Computed values

WC run on trigonal Zn4Cd12S4AsSe11 (space group P3m1) (remark: doubtful: the moment doesn't fit the electron count, so bands are partly filled on this k-mesh) finished: largest spin moment on one atom = 0.219 μB
BLYP run on rhombohedral GaCrV2O6 (space group R3) finished: largest spin moment on one atom = 2.376 μB